PBE predicts that Ti2N2O [Cmc21, no. 36] has an average volume per atom of 17 Å³ per atom. LDA gives CsLiCu2I6 [I-4m2, no. 119] (at 1.5 GPa) (remark: doubtful) an average volume per atom of 30 Å³ per atom.